DFT results

When K on Zn's site in wurtzite ZnO (P63mc) (charge -1) is calculated with DFT (r2SCAN), the Bader charge of Zn (one atom 5.0 Å from the defect's centre) is 1.30 e.